formula & space group & case & functional & result \\
\hline
(001) LaSeO$_{3}$F surface & P2$_{1}$/m, No. 11 & 6.7 Å thick film & HSE06 hybrid DFT & average nearest-neighbor distance 1.892 angstrom; extent of the slab's atomic coordinates along the surface normal 4.455 angstrom; smallest interatomic separation 1.689 angstrom \\
(010) double perovskite CoCa$_{2}$TeO$_{6}$ surface & - & 8.4 Å thick film & r2SCAN meta-GGA & maximum local spin moment 2.750 μB \\